{"formula": "gaseous Mo(iPrCp)H⁺", "case": "quartet, cation of: hydrido(isopropylcyclopentadienyl)molybdenum", "xc": "r²SCAN-D4//ωB97X-D3(BJ)", "remark": "a ground state's spin is unsure", "relative electronic energy of the doublet state (quartet = 0) [eV]": 0.21}
{"formula": "In_4/(2×2)-O/Ru(0001) (θ_O = 0.25 ML, O at hcp sites)", "case": "lowest-energy structure lying parallel to the surface", "xc": "r²SCAN+rVV10", "remark": "the slab's magnetism may be an artefact", "shortest In-In distance in the cluster [angstrom]": 2.98, "shortest distance to a surface Ru atom [angstrom]": 2.69, "Bader net charge on the supported cluster (positive = electron-deficient) [e]": 1.53, "cluster-projected net spin moment, Hirshfeld scheme [μ_B]": 0.0, "E_adh (vs. isolated cluster at its as-adsorbed geometry, positive if bound) [eV]": 8.87}
{"formula": "polar o-phase (Pca21) Hf0.5Zr0.5O2 (100) film with 6 layers of metal ions and vacuum on both sides", "case": "polar axis c, Hf and Zr in alternate planes, with 1 × (3 O replaced by 2 N) on each face per 26 Å² cell", "xc": "HSE06 on r²SCAN+rVV10 geometries", "remark": "not checked against measurements; the k-mesh can miss a band edge", "EA (bulk band edge, positive polar face) [eV]": 3.03, "depth of the bulk conduction band minimum below the vacuum level of the negative polar face [eV]": 3.30}
{"formula": "gas-phase DEA reaction ClNO + e⁻ → NO + Cl⁻", "xc": "ωB97M-V//ωB97X-D3(BJ)", "remark": "not checked against measurements", "0 K thermochemical threshold energy [eV]": -2.05}
{"formula": "adsorbate-free W (110) facet", "case": "N atom (in C2H6N; bonded to 2 C, and to 2 W of the surface) of the adsorbed product of the step SiMe3* → SiMe2* + Me* (earlier: SiMe3(NMe2) dissociates at its bond to NMe2), adsorption density 0.88 nm⁻²", "xc": "PBEsol ΔSCF on r²SCAN+rVV10 geometries", "remark": "its lab check passed, but had no case like this; the product may have lower forms", "N 1s core-level binding energy (CLBE, Fermi-level reference, aligned to one measured peak) [eV]": 398.82}
{"formula": "gas-phase reaction NCCHO → HCO + CN", "xc": "RPBE//PBE0-D3(BJ)", "remark": "not checked against measurements", "enthalpy change for the reaction at 298 K [kJ mol⁻¹]": 406.3}
{"formula": "bare Si(100), with buckled dimers (p(2×2))", "case": "F atom (in FS; bonded to S) of reacted SF4 (split into FS (on Si) and 3 × F (on Si)), coverage 0.85 per nm²", "xc": "r²SCAN on r²SCAN+rVV10 geometries", "remark": "other products may be lower", "ground-state partial charge on F from Bader analysis [e]": -0.65}
{"formula": "beta-Ga2O3 (C2/m) containing 1.6×10²¹ bromine atoms per cubic centimeter in place of 2.78% of its oxygen atoms", "case": "periodic array of neutral dopants, site beside 3 Ga (1 of them tetrahedral), at the undoped r2SCAN lattice, no spin-orbit coupling", "xc": "LAK on r²SCAN geometries", "remark": "the same calculation in HSE06 missed its lab check; forms that distort the whole host were lower", "EF − EV [eV]": 4.511, "blue shift of the absorption edge [eV]": 1.279, "electron conductivity effective mass [m_0]": 0.487, "bare free-carrier plasmon energy [eV]": 2.12}
{"formula": "cubic titanium nitride (TiN)", "sg": "Fm-3m, no. 225", "case": "(111) biaxial tension, equal in-plane strains, zero out-of-plane normal stress", "xc": "r²SCAN", "lowest vibrational frequency of a small supercell biaxially strained by 6% (rigid translations removed, imaginary shown as negative) [THz]": 2.88, "lowest vibrational frequency of a small supercell biaxially strained by 8% (rigid translations removed, imaginary shown as negative) [THz]": 1.40}
{"formula": "indium zinc oxide (amorphous, 5 In per 1 Zn)", "case": "O atom (bonded to 4 In; to 3 In without the defect; 2.52 Å from the defect) at interstitial H (charge -1; as H on metal; nearest metals In at 1.9 Å, In at 1.9 Å, In at 2.1 Å, In at 3.0 Å and In at 3.2 Å)", "xc": "LAK on r²SCAN geometries", "remark": "such values missed their lab check; a learned potential made the glass; usually not the lowest form at this charge", "nuclear quadrupole coupling constant C_Q of ¹⁷O [MHz]": 2.54}
{"formula": "amorphous SiO2 with 4.1 OH per 100 Å² of surface", "case": "reaction O-H* + Ru(tmm)(CO)3 → O-Ru(CO)3(tmm·H)* (Ru(tmm)(CO)3 = tricarbonyl(trimethylenemethane)ruthenium) at a full inhibitor layer of HCOOH (bound by HCOOH + OH* → CHO2* + H2O; 4.1 per nm²), less one molecule per cell,, supercell area 1.45 nm², p_gas = 10 Pa", "xc": "transition-state theory on HSE06-D3(BJ)//r²SCAN+rVV10", "remark": "not checked against measurements; one patch of a glass that a learned potential made; the slab has a lower form; with estimated vibrations", "Ea(from adsorbed state, 250 °C) in the Arrhenius rate law [eV]": 1.31, "log10 of the rate constant from the adsorbed state in s⁻¹ at 250 °C": -0.7, "log10(k_−1/s⁻¹) for the reverse step at 250 °C": 6.3, "log10(r_fwd / s⁻¹) per site at 250 °C, reverse reaction neglected": -9.5}
{"formula": "wurtzite ZnO", "sg": "P63mc", "case": "Ag on Zn's site next to S on O's site, charge +3", "xc": "r²SCAN", "Q_O (Bader, single atom at r = 2.2 Å from the defect centre) [e]": -1.22, "Q_O (Bader, single atom at r = 2.3 Å from the defect centre) [e]": -1.24, "Q_O (Bader, single atom at r = 2.7 Å from the defect centre) [e]": -1.24, "Bader charge of one Zn atom 3.0 Å from the defect center (lower value of the 2 types at that distance) [e]": 1.18, "q_Bader(Zn) for one atom 3.0 Å from the defect center (higher of 2 distinct values at this distance) [e]": 1.24, "Q_O (Bader, single atom at r = 3.1 Å from the defect centre) [e]": -1.25}
{"formula": "the gas-phase dissociation YI2⁺ → YI⁺ + I", "xc": "ωB97M-V//ωB97X-D3(BJ)", "remark": "not checked against measurements; includes a large, rough spin-orbit shift", "dissociation energy (T = 0 K) [eV]": 3.42}
{"formula": "indium zinc oxide (amorphous, 1 In per 3 Zn)", "case": "H that isn't a hydroxyl's at interstitial H (charge 0; with a neutral H atom or a hole on O)", "xc": "HSE06 on r²SCAN geometries", "remark": "a learned potential made the glass; such forms are almost never the stable ones; some sites aren't minima in HSE06; most sites ionize in HSE06", "site-averaged isotropic hyperfine constant of ¹H (11 sites) [MHz]": 857, "¹H isotropic hyperfine coupling a_iso (lowest of 11 sites) [MHz]": 427, "highest ¹H isotropic hyperfine coupling A_iso among 11 sites [MHz]": 1116, "1σ scatter of the ¹H Fermi contact coupling over 11 sites [MHz]": 170}
{"formula": "amorphous HfO2 with 6.7 OH per 100 Å² of surface", "case": "reaction O-H* + MoO2Br2 → O-MoOBr2(OH)*, supercell area of 1.19 nm²", "xc": "HSE06-D3(BJ)//r²SCAN+rVV10", "remark": "r2SCAN+rVV10 missed its lab check on barriers; one patch of a glass that a learned potential made", "reaction barrier from the adsorbed state [eV]": 0.34, "ETS − E(separated reactants) [eV]": -1.72}
{"formula": "amorphous TiO2 with 4.1 OH per 100 Å² of surface", "case": "reaction OH* + BuPO3H2 → O2P(OH)Bu* + H2O (BuPO3H2 = butylphosphonic acid), supercell area 1.46 nm², p_gas = 10 Pa", "xc": "transition-state theory on r²SCAN+rVV10", "remark": "this method missed its lab check on sticking probabilities; an upper limit; no saddle was found; one patch of a glass that a learned potential made; other bonds change too; the path is probably at a poor site; with estimated vibrations", "log10 of the net rate per site in s⁻¹ at 150 °C, ignoring competing reactions": 4.3, "log10 of the net rate per site in s⁻¹ at 250 °C, ignoring competing reactions": 4.3, "log10 of the net rate per site in s⁻¹ at 350 °C, ignoring competing reactions": 4.3, "log10 of the net rate per site in s⁻¹ at 450 °C, ignoring competing reactions": 4.2}
{"formula": "amorphous Al2O3 with 7.2 OH per nm²", "case": "Mo(CO)6 adsorbed on a full inhibitor layer of methanesulfonic acid (bound by MeSO3H + OH* → CH3SO3* + H2O; 3.6 per nm²), less one molecule per cell,, 1.11 nm² cell", "xc": "rev-vdW-DF2//r²SCAN+rVV10", "remark": "not checked against measurements; one patch of a glass that a learned potential made; the slab has a lower form", "energy of molecular adsorption, with negative values meaning bound [eV]": -0.52}
{"formula": "gas-phase reaction [Ag(OEt)]2 → 2 Ag(OEt)", "xc": "a collision-limit estimate on CCSD(T)//PBE0-D3(BJ)", "remark": "not checked against measurements", "log10 k∞ (s⁻¹), upper bound, 200 °C": -0.6, "log10 k∞ (s⁻¹), upper bound, 300 °C": 2.9, "log10 k∞ (s⁻¹), upper bound, 400 °C": 5.4}
{"formula": "t-ZrO2:Er (P42/nmc) with 6.25% Er on the cation sublattice and 1.56% charge-compensating V_O on the O sublattice", "case": "in-plane lattice fixed to the polar phase's (001) plane at 0% biaxial strain, most stable orientation of this phase, one Zr30Er2O63 special quasirandom structure", "xc": "r²SCAN+rVV10", "effective coordination of Er atoms": 7.5, "d_mean(Er), bond length [angstrom]": 2.310, "effective coordination of Zr atoms": 6.4, "d_mean(Zr), bond length [angstrom]": 2.150, "effective coordination of O atoms": 3.3, "d_mean(O), bond length [angstrom]": 2.158}
{"formula": "4H-silicon carbide", "case": "Mo interstitial, spin-polarized, total moment 3 μB at charge state +3 and 2 μB at charge state +2", "xc": "DD-r²SCAN", "remark": "the spin is unsure; such values missed their lab check", "E(q = +3, Req of q = +2) − E(q = +3, Req of q = +3) [eV]": 0.34, "Huang–Rhys factor in charge state +3, starting from the geometry of charge state +2": 5.9, "energy of the effective phonon mode at charge +3, 1D configuration coordinate for the +3/+2 transition [meV]": 48, "E(q = +2, Req of q = +3) − E(q = +2, Req of q = +2) [eV]": 0.35, "Huang–Rhys factor in charge state +2, starting from the geometry of charge state +3": 6.0, "energy of the effective phonon mode at charge +2, 1D configuration coordinate for the +3/+2 transition [meV]": 50}
{"formula": "the gas-phase dissociative electron attachment e⁻ + GeClBr → GeCl + Br⁻", "xc": "r²SCAN-D4//ωB97X-D3(BJ)", "remark": "not checked against measurements", "0 K thermochemical threshold energy [eV]": 0.23}
{"formula": "Co", "sg": "P63/mmc", "case": "free-standing 0.43 nm diameter [10-10] nanowire, 6 atoms per repeat", "xc": "r²SCAN on rescaled PBEsol geometries", "remark": "not checked against measurements", "E − E_bulk per atom at 0 K [eV/atom]": 1.695, "excess energy per unit nominal surface area at 0 K [J m⁻²]": 2.78}
{"formula": "(871)[-111] symmetric tilt CSL boundary (Σ = 57) in BCC Ta", "xc": "r²SCAN", "remark": "may depend on the cell's size", "r_void,max (void center to nearest nucleus) [angstrom]": 2.04}
{"formula": "aqueous half-reaction [MoO(OH)3(H2O)] + H2O + H⁺ + e⁻ ⇌ [Mo(OH)4(H2O)2]", "xc": "r²SCAN-D4/SMD//B3LYP-D4 with 12 explicit outer waters", "remark": "the method's mean absolute error on like measurements is 0.30 V", "standard reduction potential E° versus the standard hydrogen electrode [V]": -0.54}
{"formula": "Zn in place of one Si atom in the top plane of the Si-terminated IrSi(011) surface", "case": "axes b < a < c", "xc": "BEEF-vdW on rescaled rev-vdW-DF2 geometries", "remark": "the same calculation in rev-vdW-DF2 missed its lab check on pure metals", "substitution energy E_sub (Zn on the Si site, elemental solid reference states) [eV]": 0.74, "segregation energy ΔE_seg referenced to a like site 4.5 Å beneath the surface (negative values favour this site) [eV]": -0.94}
{"formula": "Ir(EtCp) adsorbed on Al/Ir-terminated IrAl(110)", "xc": "RPBE//rev-vdW-DF2", "remark": "the same calculation in rev-vdW-DF2 missed its lab check", "formation energy relative to Ir(s), CH4(g) and H2(g) [eV]": 8.03}
{"formula": "amorphous In-Ga-Zn-O (In:Ga:Zn = 5:1:6)", "case": "O atom (bonded to 1 In and 3 Zn; 3.47 Å from the defect) at an O vacancy holding two H (charge +2; as one H on metal and a hydroxyl; the missing O was bonded to 2 In and 1 Ga; nearest metals Ga at 1.7 Å, In at 2.1 Å, Zn at 3.2 Å, In at 3.3 Å and Zn at 3.4 Å)", "xc": "r²SCAN", "remark": "such values missed their lab check; a learned potential made the glass", "nuclear quadrupole coupling constant C_Q of ¹⁷O [MHz]": 2.79, "asymmetry parameter of the nuclear quadrupole interaction": 0.43}
{"formula": "Al/Co-terminated CoAl(110) with adsorbed Co(CH2CHCH2)(CO)", "xc": "rev-vdW-DF2", "remark": "this method missed its lab check", "formation energy relative to Co(s), CH4(g), H2O(g) and H2(g) [eV]": 3.65}
{"formula": "gaseous NbCl4", "xc": "PBE0-D3(BJ)", "dipole moment μ [D]": 0.00, "HOMO energy [eV]": -6.36, "theoretical frontier orbital energy gap [eV]": 2.58, "vibrational zero-point energy [kJ mol⁻¹]": 13.0, "absolute entropy at 298 K and standard pressure [J/(mol K)]": 378}
{"formula": "reaction NiCp(NO)* → Ni(Cp)* + NO* on Si-terminated NiSi2(111)", "xc": "harmonic transition-state theory on RPBE//rev-vdW-DF2", "remark": "the surface itself rearranges", "common logarithm of the rate constant of the back reaction in s⁻¹ per site, at 300 °C and unit coverages": 7.7}
{"formula": "zinc-blende SiGe", "sg": "F-43m", "case": "Rh on Si's site, an ordered alloy, charge -1", "xc": "r²SCAN", "remark": "such values missed their lab check; metastable, as the same atoms form a lower defect; one k-point can split like atoms by about 0.3 eV; the frozen core may make Si's shifts 10 to 20% too large", "initial-state Si 2p core-level binding energy shift relative to the pristine crystal, averaged over 2 atoms at 3.7 Å from the defect center (lower value of 2 inequivalent site types at that distance) [eV]": -0.32, "Si 2p BE(defective) − BE(pristine), initial state only, 2-atom mean for the higher-valued of 2 kinds of site at 3.7 Å from the defect centre [eV]": -0.25, "initial-state Si 2p core-level shift (CLS) in binding energy vs. pristine bulk, mean over 2 atoms 3.9 Å from the defect centre [eV]": -0.25, "initial-state Si 2p core-level shift (CLS) in binding energy vs. pristine bulk, mean over 2 atoms 4.0 Å from the defect centre [eV]": -0.28, "initial-state Si 2p core-level binding energy shift relative to the pristine crystal, averaged over 2 atoms at 4.1 Å from the defect center (lower value of 2 inequivalent site types at that distance) [eV]": -0.46, "Si 2p BE(defective) − BE(pristine), initial state only, 2-atom mean for the higher-valued of 2 kinds of site at 4.1 Å from the defect centre [eV]": -0.35}
{"formula": "Ge-H oxidation of GeH(GeH3)2-H (Ge cluster model) by Cl2(aq)", "case": "3 further explicit waters, etchant at 1 mol/L", "xc": "ωB97M-V/C-PCM//B3LYP-D4", "remark": "this method missed its lab check", "Gibbs energy change ΔG for forming the prereaction complex from the separated reactants at 25 °C [kJ mol⁻¹]": 58.4, "G(product complex) − G(separated reactants) at 25 °C [kJ mol⁻¹]": -262.1}